Computed values

Si-I, B_Si–N_Si center, ground-state configuration in each charge state; DD-r2SCAN; relaxation volume (charge -1, Fermi level at the valence band top): -30.9 Å³; relaxation volume (charge -1, Fermi level at the conduction band bottom): -28.2 Å³; slope of the formation energy with tensile biaxial strain in the (001) plane (charge -1, Fermi level at the valence band top): 242 meV/%; slope of the formation energy with tensile strain under uniaxial stress along [110] (charge -1, Fermi level at the valence band top, minimum over orientations): 36 meV/%; slope of the formation energy with tensile strain under uniaxial stress along [110] (charge -1, Fermi level at the valence band top, maximum over orientations): 191 meV/%
low-density non-crystalline InGaZnO4 (mass density 5.53 g/cm³), Zn atom (bonded to 4 O; 3.75 Å from the defect) at interstitial H (charge -1; as a hydroxyl; nearest metals Ga at 2.6 Å, Ga at 2.7 Å, Zn at 2.8 Å, In at 2.9 Å and In at 3.0 Å); LAK on r2SCAN geometries (remark: such values missed their lab check; a learned potential made the glass; metals trap two of the electrons, and in HSE06 such forms are almost never as stable as charge +1; includes a lasting rearrangement of the glass); quadrupole coupling C_Q of ⁶⁷Zn: 46.0 MHz
Al(CH3)3* + TaCl5* → Al(CH3)3Cl* + TaCl4* step on the (110) surface of Al3Ta with Al termination; r2SCAN+rVV10//rev-vdW-DF2 (remark: the same calculation in rev-vdW-DF2 missed its lab check; further bonds break past the saddle); activation barrier from the separately adsorbed reactants: 0.63 eV
pyridine adsorbed on fluorinated α-Al2O3(0001), with 15.3 bridging F per nm², not dissociated, surface concentration 0.73E14 cm-2; r2SCAN+rVV10 (remark: not checked against measurements); adsorption energy (negative if bound): -0.39 eV
the gas-phase dissociation SiF2ClI⁺ → SiFClI⁺ + F; ωB97M-V//ωB97X-D3(BJ) (remark: not checked against measurements); dissociation energy at 0 K: 4.32 eV
HfO2:(La,W) in the polar Pca2₁ phase, on 12.5% and 6.25% of cation sites respectively, mechanically free, single Hf26La4W2O64 SQS, monodomain, long axis as 1, polarization as 3, sign of P taken from the fluorite reference; LDA (remark: not checked against measurements); piezoelectric constant d33: -4.1 pm/V; piezoelectric constant d31: -3.3 pm/V; piezoelectric constant d32: -0.4 pm/V; piezoelectric constant d15: -1.3 pm/V; piezoelectric constant d24: 9.3 pm/V; piezoelectric constant d33,f of a clamped film (along c): -5.35 pm/V
amorphous WO3 with 4.1 OH per nm² (a model of tungsten's native oxide), bis(ethylcyclopentadienyl)ruthenium adsorbed on a full inhibitor layer of butylphosphonic acid (bound by BuPO3H2 + OH* → PC4H10O3* + H2O; 1.4 per nm²), less one molecule per cell,, 1.46 nm² cell, gas at 10 Pa; transition-state theory on rev-vdW-DF2//r2SCAN+rVV10 (remark: not checked against measurements; one patch of a glass that a learned potential made; with estimated vibrations); log10 of the equilibrium fractional coverage by the intact molecule, ignoring reactions (250 °C): -3.8
gas-phase ion-pair formation e⁻ + InEt(hmds) → InEt⁺ + hmds⁻ + e⁻, hmds: bis(trimethylsilyl)amido; PBE0-D3(BJ)//ωB97X-D3(BJ) (remark: not checked against measurements); thermochemical threshold energy at 0 K: 6.47 eV
wurtzite GaN doped with 16.7% Dy on the cation sites, unstressed, one Ga40Dy8N48 SQS, uniform polarity inversion across the flat-layer hexagonal state; r2SCAN+rVV10 (remark: not checked against measurements); switching barrier: 366.4 meV per formula unit; energy of the reversed state relative to the start, with the dopants left in place: 3.4 meV per formula unit; spontaneous polarization (half the charge switched along c): 121.2 μC/cm²
(2×2)-O/Ru(0001) (0.25 ML, hcp hollow), O atom (bonded to C) of intact adsorbed CO2, surface coverage 0.99 nm⁻²; RPBE ΔSCF on r2SCAN+rVV10 geometries (remark: not checked against measurements); core-level O 1s binding-energy shift (relative to O bonded to C in gaseous CO2, after adding the adsorbate-free surface's work function): -2.25 eV
pristine Rh(111) surface, reaction OMe* → O* + CH3* (ligand's decomposition on a metal; following MeOH → OMe* + H), in-plane supercell area 0.99 nm²; RPBE//r2SCAN+rVV10 (remark: its electronic state is in doubt; r2SCAN+rVV10's magnetism here may be an artefact); activation barrier: 1.44 eV; reverse barrier: 1.34 eV
orthorhombic Ni2Si in Pnma, No. 62, P_Si; PBEsol + defect scattering theory (remark: not checked against measurements); residual resistivity in the dilute limit (averaged over directions): 3.84 μΩ cm per at.%